According to r2SCAN+rVV10 with HSE06 band edges, the MgBr$_{2}$/SnS vdW heterojunction (remark: this method failed a lab check: barrier for holes) has an E$_{v}$(SnS) - E$_{v}$(MgBr$_{2}$) of 2.99 eV. According to r2SCAN+rVV10 with HSE06 band edges, the F$\bar{4}$3m BP(110)/P4$_{2}$/nmc HfO$_{2}$(100) heterojunction has an E$_{v}$(BP) - E$_{v}$(HfO$_{2}$) of 3.81 eV and an E$_{c}$(BP) - E$_{c}$(HfO$_{2}$) of -0.543 eV.